Computed values

When Si(OEt)4 adsorbed on a free monolayer of MoS2, with one top S in 16 missing (adsorbed without dissociation, 0.72/nm²) is calculated with r²SCAN+rVV10, the closest nonbonded contact between adsorbate H and surface S is 2.84 Å.